Crystal; Space group; Case; Functional; Remark; Integrated p spin density inside the atomic PAW sphere [electrons]
monoclinic HfO2; P21/c; Ba on Hf's site next to C on O's site, charge +1, spin 1/2, on the O site with 3 Hf at a mean 2.08 Å, about C1 symmetry, nucleus: O with 4 Hf at 2.09 to 2.25 Å, 2.62 Å from the atom with the most spin; HSE06; this charge is never the stable one; 0.013